Simulation summary

Fm-3m Au(100) on Fdd2 Sr3P4(010)
functional: r2SCAN+rVV10
shortest distance across: 2.48 Å
interface dipole: 2.07 eV

P63/mmc Re(0001) on P4/nmm NdSF(001)
functional: r2SCAN+rVV10
shortest distance across: 2.41 Å
interface dipole: 0.356 eV

fcc Co(110) on a cubic CdSe(110) substrate
functional: r2SCAN+rVV10
shortest distance across: 2.49 Å
interface dipole: 0.0637 eV

TaAs(103) on a NaYS2(0001) substrate
functional: r2SCAN+rVV10
shortest distance across: 2.93 Å
interface dipole: 1.39 eV